1. ZrNbAl (space group I4/mmm, tetragonal): DFT-r2SCAN Bader partial charge averaged over Zr sites 1.15 e, Bader partial charge averaged over Nb sites -0.08 e, Bader partial charge averaged over Al sites -1.07 e
2. La2Ni3Si5 (space group Ibam, orthorhombic): DFT-r2SCAN Ni–Si nearest-neighbor distance 2.33 Å, La–Si nearest-neighbor distance 2.99 Å
3. Pd2NbGa (space group P4/mmm, tetragonal): DFT-r2SCAN imaginary part of the interband dielectric function at 3 eV 14, imaginary part of the interband dielectric function at 5 eV 10
4. Zr4ZnSn (space group P4/mcc, tetragonal): DFT-r2SCAN rigidity modulus 50.2 GPa, Young's modulus 130 GPa, lateral contraction ratio ν 0.30, calculated density 7.05 g/cm3, inverse volume compressibility 107 GPa, universal anisotropy factor A_U 0.73